DFT results

- step RuH* + H* → Ru* + H₂* on the Al/Ru-terminated RuAl(110) surface: harmonic transition-state theory on rev-vdW-DF2 (remark: this method missed its lab check on barriers; the path's real top is probably higher; only an estimate, as no saddle converged) log10 of the forward rate constant in s⁻¹ (200 °C, per site at unit coverages) 2.2, log10 of the forward rate constant in s⁻¹ (300 °C, per site at unit coverages) 4.1, log10 of the forward rate constant in s⁻¹ (400 °C, per site at unit coverages) 5.4, log10 of the backward rate constant in s⁻¹ (300 °C, per site at unit coverages) 5.2
- oxygen-assisted abstraction Rh(CH₂CHCH₂)(CO)₂* + O* → Rh(CH₂CHCH₂)(CO)* + CO₂* on Rh(211) precovered with 7.5 O per nm², periodic surface cell of 1.07 square nanometres: harmonic transition-state theory on optB88-vdW//rev-vdW-DF2 (remark: the same calculation in rev-vdW-DF2 missed its lab check on clean surfaces' barriers; the layer rearranges into a higher form than its reference, and a lower one may exist; the barrier may be too low, as DFT didn't follow the whole path; DFT didn't follow the whole path; may be too fast, as any rise to the separated fragments isn't counted) log10 of the forward rate constant in s⁻¹ (200 °C, per site at unit coverages) -1.0, log10 of the forward rate constant in s⁻¹ (300 °C, per site at unit coverages) 1.5, log10 of the forward rate constant in s⁻¹ (400 °C, per site at unit coverages) 3.2
- reaction Ni(tmeda)Cl* → Ni(tmeda)* + Cl* on Al-terminated Ni2Al3(10-11), tmeda: tetramethylethylenediamine: harmonic transition-state theory on RPBE//rev-vdW-DF2 log10 of the forward rate constant in s⁻¹ (200 °C) 11.0, log10 of the forward rate constant in s⁻¹ (300 °C) 11.3, log10 of the forward rate constant in s⁻¹ (400 °C) 11.5, log10 of the backward rate constant in s⁻¹ (300 °C, per site at unit coverages) 10.1
- CH₃OH* → CH₃O* + H* on Mo(110) precovered with 8.0 O/nm², periodic surface cell of 1.12 square nanometres: harmonic transition-state theory on optB88-vdW//rev-vdW-DF2 (remark: the same calculation in rev-vdW-DF2 missed its lab check on clean surfaces' barriers) log10 of the forward rate constant in s⁻¹ (200 °C) 7.6, log10 of the forward rate constant in s⁻¹ (300 °C) 8.6, log10 of the forward rate constant in s⁻¹ (400 °C) 9.3, log10 of the backward rate constant in s⁻¹ (300 °C, per site at unit coverages) -2.5
- the reaction Ir(acac)(CO)2* → Ir(CO)2* + acac* on Ir(111) precovered with 7.4 O per nm², 1.61 nm² cell, acac: acetylacetonate: harmonic transition-state theory on optB88-vdW//rev-vdW-DF2 (remark: the same calculation in rev-vdW-DF2 missed its lab check on clean surfaces' barriers; the barrier may be far too high, as the path may not begin at the reactant's lowest pose; DFT didn't follow the whole path; may be too fast, as any rise to the separated fragments isn't counted) log10 of the forward rate constant in s⁻¹ (200 °C) -2.8, log10 of the forward rate constant in s⁻¹ (300 °C) 0.0, log10 of the forward rate constant in s⁻¹ (400 °C) 2.0, log10 of the reaction probability per collision from the gas (300 °C, if the layer doesn't block it) -2.8
- the reaction SiH3N(CH3)2* → SiH2N(CH3)2* + H* on Ni/Si-terminated NiSi(111) precovered with 1.9 (EtCp) per nm², 1.54 nm² cell: harmonic transition-state theory on optB88-vdW//rev-vdW-DF2 (remark: the same calculation in rev-vdW-DF2 missed its lab check on clean surfaces' barriers; the saddle has no imaginary mode on a rigid slab; the saddle is mainly another motion than the bond's breaking; may be too fast, as any rise to the separated fragments isn't counted) log10 of the forward rate constant in s⁻¹ (200 °C) 10.9, log10 of the forward rate constant in s⁻¹ (300 °C) 11.2, log10 of the forward rate constant in s⁻¹ (400 °C) 11.4
- the reaction Ru(Me-amd)2(CO)2* → Ru(Me-amd)(CO)2* + Me-amd* on Ru(0001) precovered with 1.3 Me-amd per nm², 1.59 nm² cell, Me-amd: N,N'-dimethylacetamidinate: harmonic transition-state theory on optB88-vdW//rev-vdW-DF2 (remark: the same calculation in rev-vdW-DF2 missed its lab check on clean surfaces' barriers; the search may have missed a lower arrangement of the layer; may be too fast, as any rise to the separated fragments isn't counted) log10 of the forward rate constant in s⁻¹ (200 °C) 9.0, log10 of the forward rate constant in s⁻¹ (300 °C) 9.8, log10 of the forward rate constant in s⁻¹ (400 °C) 10.3, log10 of the reaction probability per collision from the gas (300 °C, if the layer doesn't block it) 0.0
- CH₃CCH* → CH₃CC* + H* on Al/Cu-terminated θ-CuAl₂(101): harmonic transition-state theory on rev-vdW-DF2 (remark: this method missed its lab check on barriers) log10 of the forward rate constant in s⁻¹ (200 °C) -3.3, log10 of the forward rate constant in s⁻¹ (300 °C) -0.3, log10 of the forward rate constant in s⁻¹ (400 °C) 1.7, log10 of the backward rate constant in s⁻¹ (300 °C, per site at unit coverages) 4.8, log10 of the reaction probability per collision from the gas (300 °C) -1.3
- CH₃OH(ads) → CH₃O(ads) + H(ads) on tetragonal MoSi₂(110) (Mo/Si termination): harmonic transition-state theory on RPBE//rev-vdW-DF2 log10 of the forward rate constant in s⁻¹ (200 °C) 3.9, log10 of the forward rate constant in s⁻¹ (300 °C) 5.4, log10 of the forward rate constant in s⁻¹ (400 °C) 6.5, log10 of the backward rate constant in s⁻¹ (300 °C, per site at unit coverages) 1.4, log10 of the reaction probability per collision from the gas (300 °C) -8.8
- bond-breaking step that turns adsorbed CH₃CH(CH₃)NH into adsorbed CH₃CH(CH₃)N plus hydrogen adatom on Co/Si-terminated CoSi₂(110): harmonic transition-state theory on rev-vdW-DF2 (remark: this method missed its lab check on barriers) log10 of the forward rate constant in s⁻¹ (200 °C) 3.3, log10 of the forward rate constant in s⁻¹ (300 °C) 5.0, log10 of the forward rate constant in s⁻¹ (400 °C) 6.2, log10 of the backward rate constant in s⁻¹ (300 °C, per site at unit coverages) 4.7
- the reaction ScCp3* → ScCp2* + (Cp)* on Al/Sc-terminated Al3Sc(111) precovered with 10.3 Sc per nm², 2.03 nm² cell: harmonic transition-state theory on rev-vdW-DF2 (remark: this method missed its lab check on clean surfaces' barriers; an adsorbed state may be short-lived; it may split as it lands; the program warned about an electronic state; only an estimate, as no saddle converged; may be too fast, as any rise to the separated fragments isn't counted) log10 of the forward rate constant in s⁻¹ (200 °C) 9.1, log10 of the forward rate constant in s⁻¹ (300 °C) 9.8, log10 of the forward rate constant in s⁻¹ (400 °C) 10.4